Calculated properties

r2SCAN+rVV10 run on AgS2O6F2 [P-1, no. 2] finished: average net Bader charge per Ag atom = 1.22 e, average net Bader charge per S atom = 4.07 e, average net Bader charge per O atom = -1.32 e, average net Bader charge per F atom = -0.72 e
r2SCAN meta-GGA run on V4Mo [R-3m, no. 166] finished: average net Bader charge per V atom = 0.29 e, average net Bader charge per Mo atom = -1.15 e
r2SCAN+rVV10 run on C14H13ClCuN2O6 [P-1, no. 2] finished: average net Bader charge per N atom = -1.33 e, average net Bader charge per H atom = 0.24 e, average net Bader charge per Cu atom = 1.11 e, average net Bader charge per C atom = 0.46 e, average net Bader charge per O atom = -1.23 e, average net Bader charge per Cl atom = -0.63 e
r2SCAN meta-GGA run on RbClF2 [P63/mmc, no. 194] finished: average net Bader charge per Rb atom = 0.93 e, average net Bader charge per Cl atom = 0.27 e, average net Bader charge per F atom = -0.60 e
r2SCAN meta-GGA run on CaPd5Ga2 [Immm, no. 71] finished: average net Bader charge per Ca atom = 1.46 e, average net Bader charge per Pd atom = -0.48 e, average net Bader charge per Ga atom = 0.47 e
r2SCAN+rVV10 run on K6H2I3Cl [C2/m, no. 12] finished: average net Bader charge per K atom = 0.82 e, average net Bader charge per H atom = -0.80 e, average net Bader charge per I atom = -0.82 e, average net Bader charge per Cl atom = -0.86 e
r2SCAN meta-GGA run on Ca2O(SO4) [C2/m, no. 12] finished: average net Bader charge per Ca atom = 1.60 e, average net Bader charge per S atom = 4.07 e, average net Bader charge per O atom = -1.45 e
r2SCAN meta-GGA run on Cr3Fe [P2/m, no. 10] finished: average net Bader charge per Cr atom = 0.16 e, average net Bader charge per Fe atom = -0.49 e
r2SCAN meta-GGA run on MgNi2IrB [P4/mmm, no. 123] finished: average net Bader charge per Mg atom = 1.63 e, average net Bader charge per Ni atom = -0.14 e, average net Bader charge per Ir atom = -1.13 e, average net Bader charge per B atom = -0.21 e
r2SCAN meta-GGA run on Pt5CdAs [P4/mmm] finished: average net Bader charge per Pt atom = -0.25 e, average net Bader charge per Cd atom = 0.79 e, average net Bader charge per As atom = 0.47 e
r2SCAN+rVV10 run on C12H24B2F8GdNa5O21 [R32, no. 155] finished: average net Bader charge per F atom = -0.87 e
r2SCAN+rVV10 run on Y3BBi [Pm-3m, no. 221] finished: average net Bader charge per Y atom = 1.49 e, average net Bader charge per B atom = -2.50 e, average net Bader charge per Bi atom = -1.97 e
r2SCAN+U run on Li4NpO5 [I4/m] finished: average net Bader charge per Li atom = 0.90 e, average net Bader charge per Np atom = 2.75 e, average net Bader charge per O atom = -1.27 e
r2SCAN meta-GGA run on Ca2Cu4AgGa3 [P-4m2, no. 115] finished: average net Bader charge per Ca atom = 1.42 e, average net Bader charge per Cu atom = -0.45 e, average net Bader charge per Ag atom = -0.43 e, average net Bader charge per Ga atom = -0.21 e
r2SCAN meta-GGA run on Sc2Co3Ge5 [Cmc21, no. 36] finished: average net Bader charge per Sc atom = 1.55 e, average net Bader charge per Co atom = -0.54 e, average net Bader charge per Ge atom = -0.30 e
r2SCAN meta-GGA run on LiZrSbS4 [Imma, no. 74] finished: average net Bader charge per Li atom = 0.90 e, average net Bader charge per Zr atom = 2.19 e, average net Bader charge per Sb atom = 1.37 e, average net Bader charge per S atom = -1.11 e
r2SCAN meta-GGA run on Y3NiAu [C2/m, no. 12] finished: average net Bader charge per Y atom = 1.36 e, average net Bader charge per Ni atom = -2.06 e, average net Bader charge per Au atom = -2.01 e
r2SCAN meta-GGA run on Ru5Pt7 [Cm, no. 8] finished: average net Bader charge per Ru atom = 0.34 e, average net Bader charge per Pt atom = -0.24 e
r2SCAN meta-GGA run on Ca8Mg2Ir [C2/m, no. 12] finished: average net Bader charge per Ca atom = 1.11 e, average net Bader charge per Mg atom = -2.55 e, average net Bader charge per Ir atom = -3.77 e
r2SCAN meta-GGA run on Rb2WF8 [Imm2, no. 44] finished: average net Bader charge per Rb atom = 0.93 e, average net Bader charge per W atom = 3.49 e, average net Bader charge per F atom = -0.67 e
r2SCAN+rVV10 run on Pd3VTe8 [C2/m, no. 12] finished: average net Bader charge per Pd atom = -0.15 e, average net Bader charge per V atom = 1.10 e, average net Bader charge per Te atom = -0.08 e
r2SCAN meta-GGA run on IrAu2Sn4 [C2/m, no. 12] finished: average net Bader charge per Ir atom = -1.08 e, average net Bader charge per Au atom = -0.81 e, average net Bader charge per Sn atom = 0.67 e
r2SCAN+rVV10 run on Ba3Sr3Sb2As4 [P-62m, no. 189] finished: average net Bader charge per Ba atom = 1.31 e, average net Bader charge per Sr atom = 1.40 e, average net Bader charge per Sb atom = -1.33 e, average net Bader charge per As atom = -1.37 e
r2SCAN meta-GGA run on ordered Hf0.5Zr0.5Cu3 [Pmm2, no. 25] finished: average net Bader charge per Hf atom = 1.61 e, average net Bader charge per Zr atom = 1.59 e, average net Bader charge per Cu atom = -0.53 e